Calculated properties

1. Co1 Mo1 Nb1 (space group Cm), P = 2.5 GPa: DFT-PBEsol atomic volume 14.2 Å^3/atom
2. Au2 Nb1 (space group P6/mmm), ε_biax = +2% in the (0001) plane: DFT-r2SCAN average DOS within approximately ±0.2 eV of the Fermi level 0.299 states/eV per atom, strain-induced change in total energy 17.18 meV/atom, average of the two in-plane principal stresses (tension taken as positive) 7.830 GPa
3. Al1 As1 Cs1 H1 (space group P3m1), ε_biax = +0.8% in the (0001) plane: DFT (LDA) atomic volume 23.5 Å^3/atom
4. Ni4 Pd1 Pt1 Ru2 (space group Pmm2), lattice parameters set to Fe2PtPdNi4 values: DFT-r2SCAN nearest-neighbor distance averaged over all atoms 2.523 Å, ⟨d⟩ from the Ru site to its 12 NNs 2.583 Å
5. Zr3AlN (space group Cmcm): DFT-PBEsol average DOS within approximately ±0.2 eV of the Fermi level 0.626 states/eV per atom
6. Ga1 Li1 Nb1 Rh1 (space group F-43m): rSCAN directional harmonic mean hole mass ⟨1/mh*⟩⁻¹ 0.275 m_0
7. Al5 Ga1 In1 Sb7 (space group R3m): DFT-HSE06 theoretical Eg (direct) 0.995 eV, GH 31.57 GPa, E_VRH 79.22 GPa, elastic modulus C11 101.0 GPa, elastic modulus C12 32.79 GPa, elastic modulus C13 27.31 GPa
8. Hf2Co7 (space group C2/m): optB88-vdW magnetization M 0.78 μB per atom
9. Au1 In1 S2 (space group P42/m), ε_biax = +1% in the (001) plane: DFT-HSE06 theoretical Eg (direct) 4.203 eV, directional harmonic mean hole mass ⟨1/mh*⟩⁻¹ 1.450 m_0
10. Fe5 Ir4 (space group I4/mmm), [110], [001] shear strain component = +2.4%: DFT-r2SCAN (remark: not the ground state) average DOS within approximately ±0.2 eV of the Fermi level 0.909 states/eV per atom, spin polarisation near the Fermi level -5.54 %, maximum site-projected spin moment 2.838 μ_B
11. Cd1 Cu1 Sc3 Si2 Zn2 (space group Amm2): DFT-r2SCAN formation enthalpy -0.57 eV/atom
12. ilmenite-type ZnGeO3 (space group R-3): DFT-r2SCAN atomic volume 9.9 Å^3/atom